{"compound": "amorphous Ga-Zn oxide (Ga:Zn = 1:1)", "system": "Ga atom (with a share of the trapped electrons; neighbours O at 1.87, 1.93 and 1.97 Å; nearest metal Ga at 2.58 Å; 2.96 Å from the defect) at interstitial H (charge -1; as a hydroxyl; nearest metals Zn at 2.6 Å, Ga at 2.6 Å, Zn at 2.7 Å, Zn at 2.8 Å and Ga at 2.9 Å)", "method": "LAK ΔSCF on r2SCAN geometries", "remark": "not checked against measurements; a learned potential made the glass; metals trap two of the electrons; without the cell's charged background, about 0.2 eV higher per unit of positive charge", "Ga 2p BE shift vs. mean Ga BE of the defect-free film [eV]": -0.31}
{"compound": "P out-diffusion at Si-terminated CoSi2(111)", "system": "2.0 P atoms/nm², from its most stable site up to 2.58 Å deep to that on the surface", "method": "r2SCAN+rVV10 on rescaled rev-vdW-DF2 geometries", "remark": "not checked against measurements; the thin clean slab is slightly more stable with its upper planes slid; metastable, as a structure with a displaced host atom lies over 1 eV lower; the saddle leads to a state with a displaced host atom; not the effective barrier, as the route passes a lower minimum that would trap the atom", "ETS − EIS without zero-point energy [eV]": 0.04}
{"compound": "clean TiN(100)", "system": "C atom (in CH3; bonded to 3 H, and to Ti of the surface) of the adsorbed product of the step AlMe3 → AlMe2* + Me*, coverage 0.86 per nm²", "method": "r2SCAN ΔSCF on r2SCAN+rVV10 geometries", "remark": "not checked against measurements; the program warned about the relaxation's electronic state; the product may have lower forms", "vacuum-referenced C 1s BE shift (adsorbate-free substrate's work function added) from the vapor-phase AlMe3 value for C with bonds to 3 H and Al [eV]": -3.68, "initial-state part of the C 1s shift (relative to C bonded to 3 H and Al in gaseous AlMe3, after adding the adsorbate-free surface's work function) [eV]": -1.14, "final-state (screening) part of the C 1s shift (relative to C bonded to 3 H and Al in gaseous AlMe3, after adding the adsorbate-free surface's work function) [eV]": -2.54}
{"compound": "Pd3Be", "space_group": "Cmcm", "system": "(001) top surface, current in that plane and perpendicular to [100], single crystal with fully diffuse surfaces", "method": "r2SCAN + a Boltzmann size-effect model", "remark": "not checked against measurements; its bulk resistivity comes from a calculation that missed its lab check", "thin-film resistivity at 295 K and 5 nm thickness [uOhm cm]": 19.7, "thin-film resistivity at 295 K and 10 nm thickness [uOhm cm]": 12.8, "thin-film resistivity at 295 K and 20 nm thickness [uOhm cm]": 9.06}
{"compound": "Ge(110), with one H on each top Ge atom", "system": "etch step (*Ge)(*GeH)2GeH + HCl(g) → (*GeH)2GeHCl + *GeH (HCl breaking the Ge-Ge back bond), 1.36 nm² cell", "method": "rev-vdW-DF2//r2SCAN+rVV10", "remark": "not checked against measurements", "reactant adsorption energy (negative if bound) [eV]": -0.15, "relative energy of the product (separated reactants = 0) [eV]": -0.10}
{"compound": "reaction HCOOH* → HCO* + OH* on Ir(111) precovered with 1.9 (MeCp) per nm²", "system": "1.61 nm² cell", "method": "RPBE//rev-vdW-DF2", "remark": "the reactant is unbound in this method, so this means little", "activation energy from the adsorbed reactant [eV]": 0.56}
{"compound": "amorphous In-Ga-Zn-O (In:Ga:Zn = 2:3:1)", "system": "In atom (bonded to 6 O; 2.60 Å from the defect) at interstitial H (charge +1; as a hydroxyl; nearest metals In at 2.5 Å, In at 2.6 Å, In at 2.8 Å, In at 2.9 Å and Ga at 3.1 Å)", "method": "HSE06 on r2SCAN geometries", "remark": "such values missed their lab check, which had only other elements; a learned potential made the glass", "¹¹⁵In NMR quadrupolar coupling parameter C_Q [MHz]": 165}
{"compound": "a-In-Ga-O (cation ratio In:Ga = 2:1)", "system": "In atom (bonded to 5 O; 3.50 Å from the defect) at interstitial H (charge -1; as a hydroxyl; nearest metals Ga at 2.5 Å, In at 2.7 Å, In at 2.8 Å, In at 3.0 Å and In at 3.1 Å)", "method": "r2SCAN", "remark": "not checked against measurements; a learned potential made the glass; it may ionize in a larger cell; metals trap two of the electrons, and in HSE06 such forms are almost never as stable as charge +1; includes a lasting rearrangement of the glass; without the cell's charged background, about 0.2 eV higher per unit of positive charge; with the core hole its sign may differ", "In 1s BE shift (initial state only) vs. mean In BE of the defect-free film [eV]": -0.17, "initial-state indium 1s core-electron binding energy minus that of the same atom without the defect [eV]": -0.10}